HfPdNiAl(11-20) (P-3m1), 10.4 Å thick by DFT-PBEsol → surface energy 2.08 J m⁻²
Ta2CoSi2(100) (C2/m), 12.6 Å thick by DFT-HSE06 (remark: doubtful: it includes the strain energy of another functional's geometry) → surface energy 2.73 J m⁻²
Hf6Al2N (Fm-3m), (111) surface, 20.1 Å film by TM (remark: doubtful: it includes the strain energy of another functional's geometry) → surface energy 2.22 J m⁻²
YNiP2(100) (I-4m2), 9.4 Å thick by DFT-r2SCAN → surface energy 1.69 J m⁻²
VCoGe(100) (Pnma), 14.9 Å thick by PET-OMAD-S (machine-learned potential) → surface energy 2.35 J m⁻²
Ag3In(10-10) (P63/mmc), 10.2 Å thick by PET-OMat-S (machine-learned potential) → surface energy 0.61 J m⁻²
BaSnNb2O8(100) (C2/m), 9.0 Å thick by DFT (LDA) (remark: doubtful: it includes the strain energy of another functional's geometry) → surface energy 1.71 J m⁻²
Hg3SSe2 (Cc), (010) surface, 6.4 Å film by DFT-HSE06 (remark: doubtful: it includes the strain energy of another functional's geometry) → surface energy 0.20 J m⁻²